Computed values

- CoS$_6$F$_2$ in P-1: r2SCAN+rVV10 elastic constant (C45) -1.1 GPa, elastic constant (C46) -4.8 GPa, elastic constant (C56) -4.7 GPa
- ZrVI$_6$ in P-31m: r2SCAN+U+rVV10 elastic constant (C11) 22.7 GPa, elastic constant (C12) 5.4 GPa, elastic constant (C13) 4.0 GPa, elastic constant (C33) 50.2 GPa, elastic constant (C44) 4.9 GPa, elastic constant (C15) 0.0 GPa
- ScHf$_5$ in P-62m: DFT-r2SCAN elastic constant (C11) 183 GPa, elastic constant (C12) 59.6 GPa, elastic constant (C13) 58.0 GPa, elastic constant (C33) 183 GPa, elastic constant (C44) 60.3 GPa
- SrGaBi in Pnma: r2SCAN+rVV10 elastic constant (C11) 46.4 GPa, elastic constant (C12) 23.9 GPa, elastic constant (C13) 27.8 GPa, elastic constant (C22) 61.0 GPa, elastic constant (C23) 24.6 GPa, elastic constant (C33) 57.5 GPa
- CaAuInGa in Amm2: DFT-r2SCAN elastic constant (C44) 30.0 GPa, elastic constant (C55) 41.9 GPa, elastic constant (C66) 57.2 GPa
- NH$_4$H$_2$PO$_3$ in P2$_1$/c: r2SCAN+rVV10 elastic constant (C11) 38.2 GPa, elastic constant (C12) 14.8 GPa, elastic constant (C13) 15.4 GPa, elastic constant (C22) 26.1 GPa, elastic constant (C23) 13.5 GPa, elastic constant (C33) 38.6 GPa
- Zn6Ga5Al in C2/m: DFT-r2SCAN elastic constant (C46) -11.3 GPa
- AgPt(PO$_4$)$_2$ in P-1: DFT-r2SCAN elastic constant (C45) 9.3 GPa, elastic constant (C46) 11.7 GPa, elastic constant (C56) 21.1 GPa
- La5PtGe2 in Pbam: DFT-r2SCAN elastic constant (C44) 35.1 GPa, elastic constant (C55) 31.3 GPa, elastic constant (C66) 22.6 GPa
- CuCoV$_2$O$_7$ in P1: r2SCAN+U elastic constant (C45) 3.6 GPa, elastic constant (C46) 9.5 GPa, elastic constant (C56) -4.3 GPa
- CaCuGa2 in Cmcm: DFT-r2SCAN elastic constant (C44) 27.9 GPa, elastic constant (C55) 66.6 GPa, elastic constant (C66) 27.3 GPa
- Mg$_4$Rh$_3$Au in R-3m: DFT-r2SCAN elastic constant (C11) 213 GPa, elastic constant (C12) 82.6 GPa, elastic constant (C13) 69.8 GPa, elastic constant (C33) 227 GPa, elastic constant (C44) 54.7 GPa, elastic constant (C14) -15.1 GPa
- C$_{13}$H$_{11}$NO$_4$ in P-1: r2SCAN+rVV10 elastic constant (C11) 23.1 GPa, elastic constant (C12) 10.9 GPa, elastic constant (C13) 8.9 GPa, elastic constant (C22) 17.4 GPa, elastic constant (C23) 7.8 GPa, elastic constant (C33) 26.5 GPa
- Pr$_3$NS$_3$ in Pnma: DFT-r2SCAN elastic constant (C44) 41.5 GPa, elastic constant (C55) 32.5 GPa, elastic constant (C66) 27.2 GPa
- Sr$_6$Ga$_5$N in R-3c: DFT-r2SCAN elastic constant (C11) 70.7 GPa, elastic constant (C12) 25.6 GPa, elastic constant (C13) 18.6 GPa, elastic constant (C33) 79.1 GPa, elastic constant (C44) 26.6 GPa, elastic constant (C14) 5.4 GPa
- Ca3IrSi3 in Cmcm: DFT-r2SCAN elastic constant (C44) 55.2 GPa, elastic constant (C55) 76.7 GPa, elastic constant (C66) 30.7 GPa
- K$_2$Ga$_3$ in I4/mmm: DFT-r2SCAN elastic constant (C11) 83.7 GPa, elastic constant (C12) 2.4 GPa, elastic constant (C13) 10.5 GPa, elastic constant (C33) 37.3 GPa, elastic constant (C44) 17.1 GPa, elastic constant (C66) 14.9 GPa
- EuCsAsS₃ in P2₁/c, #14: r2SCAN+rVV10 elastic constant (C46) 0.5 GPa
- Ag$_2$Zn in C2/m: DFT-r2SCAN elastic constant (C46) -10.5 GPa
- Ti$_2$VTe$_6$ in C2/m: r2SCAN+rVV10 elastic constant (C11) 42.0 GPa, elastic constant (C12) 23.6 GPa, elastic constant (C13) 20.2 GPa, elastic constant (C22) 87.4 GPa, elastic constant (C23) 16.1 GPa, elastic constant (C33) 76.7 GPa
- Cu5GaAl2 in I4/mmm: DFT-r2SCAN elastic constant (C11) 251 GPa, elastic constant (C12) 44.2 GPa, elastic constant (C13) 130 GPa, elastic constant (C33) 175 GPa, elastic constant (C44) 109 GPa, elastic constant (C66) 6.1 GPa
- Ca$_4$Cu$_3$Ge in Pmm2: DFT-r2SCAN elastic constant (C11) 94.8 GPa, elastic constant (C12) 17.4 GPa, elastic constant (C13) 28.6 GPa, elastic constant (C22) 68.6 GPa, elastic constant (C23) 32.2 GPa, elastic constant (C33) 62.4 GPa
- Li$_2$Ba$_4$Cd$_3$P$_6$ in Cmcm: r2SCAN+rVV10 elastic constant (C44) 32.2 GPa, elastic constant (C55) 37.2 GPa, elastic constant (C66) 42.8 GPa
- CaZrTi$_2$O$_7$ in C2: DFT-r2SCAN elastic constant (C46) 13.5 GPa